Task: estimate the r2SCAN meta-GGA result for Ni4Cu3BiO12 (space group #204).
Answer: formation energy from the elements -0.9 eV per atom

Task: estimate the r²SCAN+rVV10 result for LuAlB4 (space group Cmmm).
Answer: formation energy from the elements -0.6 eV per atom

Q: What does HSE06 hybrid DFT give for GaLi5Ge2O8 (space group #9)?
A: The formation energy from the elements is -2.1 eV per atom.

Task: estimate the r2SCAN meta-GGA result for SnZnCu2Te3Se (space group #8).
Answer: formation energy from the elements -0.3 eV per atom

Task: estimate the r2SCAN meta-GGA result for Pd8MnTe2 (space group #12).
Answer: formation energy from the elements -0.3 eV per atom

Q: What does r²SCANh give for argutite (germanium dioxide)?
A: The formation energy from the elements is -1.8 eV per atom.
When it is measured, the formation enthalpy is -580.2 kJ/mol, or -2.0045 eV/atom (crII, 298.15 K).

Q: What does r2SCAN meta-GGA give for Pb2Ti6O (space group #164)?
A: The formation energy from the elements is -0.8 eV per atom.

Q: What does r2SCAN meta-GGA give for half-Heusler HfNiSn (space group F-43m)?
A: The formation energy from the elements is -0.7 eV per atom.

Q: What does r2SCAN meta-GGA give for La4AsTe7 (space group P-4m2)?
A: The formation energy from the elements is -1.6 eV per atom.

Task: estimate the r²SCAN+rVV10 result for MgCuO2 (space group #12).
Answer: formation energy from the elements -1.9 eV per atom

Q: What does r2SCAN meta-GGA give for Pt2Ni3 (space group #2)?
A: The formation energy from the elements is -0.1 eV per atom.

Task: estimate the r²SCAN+rVV10 result for GaSr3N3 (space group #176).
Answer: formation energy from the elements -0.9 eV per atom

Task: estimate the r²SCAN+rVV10 result for AgRhMg2 (space group #123).
Answer: formation energy from the elements -0.4 eV per atom

Q: What does HSE06+D3 give for SbO2(CH4N2)(CH5PO3N2)3(OH) (space group #1)?
A: The formation energy from the elements is -0.8 eV per atom.

Q: What does r2SCAN meta-GGA give for Sn15Cu48Ir (space group #42)?
A: The formation energy from the elements is 0.0 eV per atom.

Q: What does r2SCAN meta-GGA give for Pb2TiZr3N2 (space group #156)?
A: The formation energy from the elements is -1.1 eV per atom.

Q: What does r²SCAN+rVV10 give for CaZn2 (space group Imma)?
A: The formation energy from the elements is -0.3 eV per atom.
In the lab, it shows a formation enthalpy of -22.5 kcal/mol (298 K).

Q: What does r²SCAN+rVV10 give for rock-salt calcium sulfide (space group #225)?
A: The formation energy from the elements is -2.5 eV per atom.
As measured, CaS (Fm-3m) has a formation enthalpy of -482 kJ/mol (cubic).

Q: What does r2SCAN meta-GGA give for YNiRuGe2 (space group I-4m2)?
A: The formation energy from the elements is -0.7 eV per atom.

Q: What does r2SCAN meta-GGA give for Ni9TaSb2 (space group #123)?
A: The formation energy from the elements is -0.2 eV per atom.

Q: What does HSE06 hybrid DFT give for U2Ba2O7 (space group #74)?
A: The formation energy from the elements is -3.5 eV per atom.
Measurements on U2Ba2O7 (phase not stated) find a formation enthalpy of -3740 kJ/mol (298.15 K, solution calorimetry).

Q: What does r²SCAN+rVV10 give for Ba4SiAs4 (space group #218)?
A: The formation energy from the elements is -1.2 eV per atom.

Task: estimate the optB86b-vdW result for Mn7ZnN2 (space group P4/mmm).
Answer: formation energy from the elements -0.3 eV per atom

Task: estimate the r²SCANh result for NbCuO3F (space group #2).
Answer: formation energy from the elements -2.3 eV per atom